DFT results

VSbF2 (C2/m, #12); r2SCAN+U+rVV10 (remark: has imaginary modes; may be too low, without LO-TO splitting); highest phonon frequency 475 cm-1
Fe9O10 (P-1); r2SCAN+U; highest phonon frequency 573 cm-1; highest longitudinal phonon frequency at gamma 558 cm-1; mean phonon frequency 302 cm-1; Debye temperature of the mean phonon frequency 579 K; widest phonon gap 0 cm-1; zero point energy 56.2 meV/atom
fluornatrocoulsellite (AlMg3CaNa3F14); r2SCAN meta-GGA; highest phonon frequency 669 cm-1; highest longitudinal phonon frequency at gamma 669 cm-1; mean phonon frequency 296 cm-1; Debye temperature of the mean phonon frequency 568 K; widest phonon gap 27 cm-1; zero point energy 55.1 meV/atom
CuTl2LiSe4 (I-4, #82); r2SCAN+rVV10 (remark: may be too low, without LO-TO splitting); highest phonon frequency 377 cm-1
Ti5CaO11 (Pnma, #62); r2SCAN meta-GGA; highest phonon frequency 922 cm-1; highest longitudinal phonon frequency at gamma 922 cm-1; mean phonon frequency 383 cm-1; Debye temperature of the mean phonon frequency 735 K; widest phonon gap 0 cm-1; zero point energy 71.2 meV/atom
Ca5N2Se2 (C2/m); r2SCAN meta-GGA; highest phonon frequency 494 cm-1; highest longitudinal phonon frequency at gamma 489 cm-1; mean phonon frequency 211 cm-1; Debye temperature of the mean phonon frequency 406 K; widest phonon gap 0 cm-1; zero point energy 39.3 meV/atom
cubic perovskite RbMgF3 (Pm-3m); r2SCAN meta-GGA; highest phonon frequency 507 cm-1; highest longitudinal phonon frequency at gamma 507 cm-1; mean phonon frequency 251 cm-1; Debye temperature of the mean phonon frequency 482 K; widest phonon gap 16 cm-1; zero point energy 46.7 meV/atom
MgAgP2O7 (C2, #5); r2SCAN meta-GGA; highest phonon frequency 1228 cm-1; highest longitudinal phonon frequency at gamma 1217 cm-1; mean phonon frequency 481 cm-1; Debye temperature of the mean phonon frequency 923 K; widest phonon gap 185 cm-1; zero point energy 89.4 meV/atom
CaP2N4 (Cc, #9); r2SCAN meta-GGA; highest phonon frequency 1248 cm-1; highest longitudinal phonon frequency at gamma 1246 cm-1; mean phonon frequency 558 cm-1; Debye temperature of the mean phonon frequency 1071 K; widest phonon gap 0 cm-1; zero point energy 103.8 meV/atom
HgSO4 (mercuric sulfate) (Pmn2_1, #31); r2SCAN meta-GGA; highest phonon frequency 1188 cm-1; highest longitudinal phonon frequency at gamma 1188 cm-1; mean phonon frequency 447 cm-1; Debye temperature of the mean phonon frequency 858 K; widest phonon gap 315 cm-1; zero point energy 83.2 meV/atom
Ca3F7 (C2/m, #12); r2SCAN meta-GGA; highest phonon frequency 466 cm-1; highest longitudinal phonon frequency at gamma 466 cm-1; mean phonon frequency 241 cm-1; Debye temperature of the mean phonon frequency 463 K; widest phonon gap 0 cm-1; zero point energy 44.8 meV/atom
Nd2HfS5 (Pnma); r2SCAN meta-GGA; highest phonon frequency 348 cm-1; highest longitudinal phonon frequency at gamma 348 cm-1; mean phonon frequency 196 cm-1; Debye temperature of the mean phonon frequency 376 K; widest phonon gap 0 cm-1; zero point energy 36.5 meV/atom